Crystal & Symmetry & Functional & Remark & ΔE$_f$ [eV per atom] & experiment \\
\hline
Ca3PbCu4As4F4 & I4mm & r2SCAN meta-GGA & - & -1.7 & - \\
Ti$_2$Ge & P6$_3$/mmc, no. 194 & DFT-LDA & doubtful: it includes the strain energy of another functional's geometry & -0.6 & - \\
Ba$_3$In$_2$As$_4$ & C2/m, no. 12 & DFT (PBEsol) & - & -0.8 & - \\
TiNiGe & P$\bar{6}$2m, no. 189 & PET-OMat-S (machine-learned potential) & - & -0.6 & - \\
Ru4Co5Ir3 & C2 & MACE-MPA-0 (machine-learned potential) & - & 0.1 & - \\
Rh$_4$CuNiAl$_6$ & C2/m, no. 12 & AM05 & doubtful: it includes the strain energy of another functional's geometry & -0.8 & - \\
Ag$_3$Hg$_2$In$_3$Te$_2$Se$_6$ & P1, no. 1 & HSE06 hybrid DFT & - & -0.5 & - \\
FeCo$_4$ & I4/m, no. 87 & r2SCAN meta-GGA & - & -0.1 & - \\
Hf$_4$AlP & I422, no. 97 & HSE06 hybrid DFT & doubtful: it includes the strain energy of another functional's geometry & -0.8 & - \\
PtBiSe & P2$_1$3, no. 198 & r2SCAN+SOC & doubtful: it includes the strain energy of another functional's geometry & -0.3 & - \\
DyZnAl & P-62m & MACE-MPA-0 (machine-learned potential) & - & -0.5 & - \\
CaAgGe$_2$ & Pnma, no. 62 & HSE06 hybrid DFT & doubtful: it includes the strain energy of another functional's geometry & -0.3 & - \\
SnGe$_4$SiN$_8$ & F$\bar{4}$3m, no. 216 & DFT (PBEsol) & - & -0.2 & - \\
Li3PO4 & I-42m & RPA@r2SCAN & doubtful: it includes the strain energy of another functional's geometry & -2.6 & Li3PO4 (phase not stated): formation enthalpy = -2095.8 kJ/mol (298.15 K) \\
Cd4HgS3Se2 & R3m & r2SCAN meta-GGA & - & -0.7 & - \\
ordered ZnSe$_{0.4}$Te$_{0.6}$ & Imm2, no. 44 & HSE06 hybrid DFT & - & -0.7 & - \\